First-principles data

At the r2SCAN meta-GGA level, MgGaAlO<sub>4</sub> [No. 91] shows an O 2p electron count per atom (filled states) of 5.2 and an occupied O 2p band center relative to the valence band maximum of -2.09 eV.
According to r2SCAN meta-GGA, Gd<sub>2</sub>YN<sub>3</sub> [No. 164] has a partial DOS of Gd 5d states at E<sub>F</sub> per eV and Gd atom of 0.009, a partial DOS of Gd 4f states at E<sub>F</sub> per eV and Gd atom of 0.002, a partial DOS of Y 4d states at E<sub>F</sub> per eV and Y atom of 0.007 and a partial DOS of N 2p states at E<sub>F</sub> per eV and N atom of 0.021.